Calculated properties

DFT-r2SCAN gives LiInCo4Se8 in F-43m a mh* (harmonic average over directions) of 0.565 m_0, a VRH shear modulus G of 36.79 GPa, a Young's modulus E in the Hill approximation of 95.39 GPa, an elastic tensor component C11 of 110.9 GPa and an elastic tensor component C12 of 61.77 GPa.
mBJ predicts that YLaAl2O6 in P-3m1 has a mh* (harmonic average over directions) of 2.391 m_0.
DFT-PBEsol gives a 2D sheet of SeTeW a mh* (harmonic average over directions) of 0.448 m_0.
vdW-DF2 gives rhombohedral Ba2BiO6Ta (-3% (0001) biaxial strain, out-of-plane dimension fixed) a mh* (harmonic average over directions) of 0.442 m_0, a ΔE vs. the undeformed cell of 28.80 meV atom⁻¹ and a mean in-plane stress σ∥ (positive = tensile) of -9.648 GPa.
DFT-PBE gives ZrSi6C7 in I-4m2 a mh* (harmonic average over directions) of 0.639 m_0.
DFT-PBE gives O5Ta2 in Pmmn a mh* (harmonic average over directions) of 2.286 m_0.
rSCAN gives In2O5Zn2 in P63/mmc a mh* (harmonic average over directions) of 2.399 m_0.
r2SCAN+rVV10 predicts that AlAsGa5P5 in Cm (at p = 0.5 GPa) has a mh* (harmonic average over directions) of 0.253 m_0.
DFT-PBE predicts that O6Sn2TiZr in Pmm2 (uniaxially strained by +1% along [001]) (remark: doubtful) has a mh* (harmonic average over directions) of 0.559 m_0.
DFT-PBEsol predicts that Ca2O6SnZr in Pmm2 (remark: doubtful) has a mh* (harmonic average over directions) of 1.624 m_0.
MS2 gives BaCaO6Zr2 in I-42m (remark: doubtful) a mh* (harmonic average over directions) of 1.356 m_0.
DFT-PBE predicts that AuAsP2O7 in C2 has a mh* (harmonic average over directions) of 2.288 m_0.
DFT-PBE predicts that GeMg4O8Si in P3m1 has a mh* (harmonic average over directions) of 3.502 m_0.
DFT-PBE gives ordered Al0.4Ga0.6P in I-4m2 a mh* (harmonic average over directions) of 0.260 m_0.
DFT-r2SCAN predicts that MgZnO2 in P3m1 (-2% biaxial strain in the (10-10) plane) has a mh* (harmonic average over directions) of 1.274 m_0, a ΔE vs. the undeformed cell of 8.894 meV atom⁻¹ and a mean in-plane stress σ∥ (positive = tensile) of -7.756 GPa.
DFT-PBEsol gives AgO6ScTi2 in I-42m a mh* (harmonic average over directions) of 1.744 m_0.
DFT-PBE gives GeO3Zn2 in P3m1 a mh* (harmonic average over directions) of 1.985 m_0.
DFT-PBE predicts that HfLa2N2O2 in P-6m2 has a mh* (harmonic average over directions) of 0.621 m_0.
DFT-PBE predicts that InLi2O4Y in I-4m2 has a mh* (harmonic average over directions) of 0.857 m_0.
GLLB-SC gives ordered Ge0.5Si0.5O2 in C2 (+2.4% (001) biaxial strain, out-of-plane dimension fixed) (remark: doubtful) a mh* (harmonic average over directions) of 4.618 m_0.
DFT-PBE predicts that AlO4RbSi in P63 (uniaxially strained by +3% along [11-20]) (remark: doubtful) has a mh* (harmonic average over directions) of 1.911 m_0.
PBE+D3(BJ) predicts that ordered GaSe0.625S0.375 in P3m1 has a mh* (harmonic average over directions) of 0.294 m_0.
PBE+D3(BJ) predicts that Bi2Se3 in Pnma (biaxially strained by +2% in the (100) plane) (remark: doubtful) has a mh* (harmonic average over directions) of 0.408 m_0. When unstrained Bi2Se3 (R-3m) is measured, the hole mass is 0.12 m_e.
DFT-PBE predicts that Li2MgO7Sb2 in I4/mmm (at p = 6 GPa) has a mh* (harmonic average over directions) of 2.071 m_0.